C6H3Cl3 (C2/c), -0.8% biaxial strain in the (001) plane / GW (G0W0@r2SCAN) / calculated band gap 6.36 eV
Hg8SeS3Te4 (C2) / PBEsol+D3(BJ) / calculated band gap 0.00 eV
SrCa4Mg (P4/mmm) / PBEsol / calculated band gap 0.00 eV
Pb4SnSe2Te3 (R-3m) / HSE06 / calculated band gap 0.73 eV
Bi2InO4F (C2/m), -1.6% biaxial strain in the (001) plane / PBEsol+D3(BJ) / calculated band gap 2.17 eV
Cu2Ni3Sn2 (C2/m), at 9 GPa / HSE06 / calculated band gap 0.00 eV
Y2CBrCl (Cm), Cm order / HSE06+D3 / calculated band gap 1.66 eV
Fe3PtNi2 (P3m1) / LDA / calculated band gap 0.00 eV
SbTeBr (P3m1) / HSE06+D3 / calculated band gap 1.34 eV
Pd2Se (P63/mmc) / LDA / calculated band gap 0.00 eV [experiment: Pd2Se (phase not stated): band gap 0 eV (a metal, no gap)]
HfFeBC (P4/nmm), +3% biaxial strain in the (001) plane / OFR2 (remark: not the ground state) / calculated band gap 0.00 eV
Na2Ga2SeTe3 (Fmm2), on the lattice of In2Ga2SeTe3 / HSE06 / calculated band gap 1.21 eV
double perovskite MgLa2GeO6, -3% biaxial strain in the (0001) plane / HSE06 / calculated band gap 5.86 eV
Ti2S3Te (P3m1), at 4 GPa / r2SCAN+D3(BJ) / calculated band gap 0.00 eV
AuAg4CuSn4 (Pm) / LDA / calculated band gap 0.00 eV
Li2BeSnSe4 (I-4), at 1.5 GPa / LDA / calculated band gap 1.83 eV